Computed values

- non-crystalline In-Zn oxide of metal composition In:Zn = 1:2, O atom (bonded to 1 In and 2 Zn at 1.92 to 2.15 Å), defect-free, quenched sample 7: r2SCAN (remark: such values missed their lab check; a learned potential made the glass) ¹⁷O quadrupole coupling C_Q (eQV_zz/h) 4.47 MHz, electric-field-gradient (EFG) asymmetry η 0.43
- GaN(10-10), with one NH2 on each top Ga and one H on each top N, band of the Ga-N stretch of NH2 bonded to Ga (2 modes per cell) at the reacting site after the step N-H* + HfCl4 → N-HfCl3* + HCl, 1.0 nm² cell: r2SCAN+rVV10 (remark: the product may have lower forms) mean bond distance of the stretching bonds 1.877 Å, longitudinal Cartesian force constant between the bonded atoms 14.4 eV/Å²